DFT results

RPBE run on Ir self-diffusion along the Σ9 (221)[1-10] symmetric tilt grain boundary in fcc Ir (remark: the same calculation in r2SCAN missed its lab check) finished: vacancy migration barrier along [1-10] (Ir vacancy) = 1.28 eV, vacancy migration barrier along [11-4] (Ir vacancy) = 1.38 eV, E_m(Ir_i) along [1-10], self-interstitial = 1.37 eV, E_m(Ir_i) along [11-4], self-interstitial = 1.75 eV